formula & space group & theory & remark & formation energy [eV atom⁻¹] \\
\hline
TiAuSi2 & P4/mmm & vdW-DF3-opt1 & - & -0.25 \\
Sn₂GeSi & C2, No. 5 & MS0 & - & 0.10 \\
BaMg₄Ga₂Al & P4/mmm, No. 123 & vdW-DF3-opt1 & - & -0.22 \\
MgSiF6 & R-3 & RPA@r2SCAN & - & -3.55 \\
Rb₂AgInBr₄ & P2/m, No. 10 & r2SCAN & - & -1.33 \\
AgAlSiTeSe₃ & P1, No. 1 & PET-OMAD-S (machine-learned potential) & - & -0.42 \\
ScY₂AlN₄ & P2/m, No. 10 & PBEsol & - & -1.63 \\
CsGaS₂ & C2, No. 5 & LDA & doubtful & -1.22 \\
MgHgSn₂P₄ & I-4, No. 82 & MACE-MPA-0 (machine-learned potential) & - & -0.14 \\
Rb₃AgI₂ & Immm, No. 71 & LAK & doubtful: it includes the strain energy of another functional's geometry & -1.24 \\
SrTiNiAs2 & I-4m2 & r2SCAN & - & -1.02 \\
ZnScAsSe & R3m & r2SCAN & - & -0.96 \\
Nb2Ta2CN3 & P3m1 & optPBE-vdW & doubtful: it includes the strain energy of another functional's geometry & -0.95 \\
Sr₂PdZnN & P4/mmm, No. 123 & r2SCAN & - & -0.47 \\
WPtS₂Se₂ & C2/m, No. 12 & rVV10 & - & -0.28 \\
CaHg₃F₈ & Pm-3m, No. 221 & LDA & - & -2.42 \\
Mg2CuInSe4 & Cm & HSE06 & - & -0.98 \\
AuPd₂Zn & P4/mmm, No. 123 & optB88-vdW & - & -0.33 \\
MgCuP & P-62m, No. 189 & TM & doubtful: it includes the strain energy of another functional's geometry & -0.44 \\
YRe₂Ga₂C & P4/mmm, No. 123 & WC & doubtful: it includes the strain energy of another functional's geometry & -0.29 \\
PbGe₇ & Pmm2, No. 25 & HSE06 & - & 0.10 \\
KNa₂Sc₃Se₆ & Cm, No. 8 & PBEsol & - & -1.58 \\
In7Zn2 & P-31m & PET-OMat-S (machine-learned potential) & - & 0.05 \\
LuBiO4 & C2/c & HSE06 & - & -1.98 \\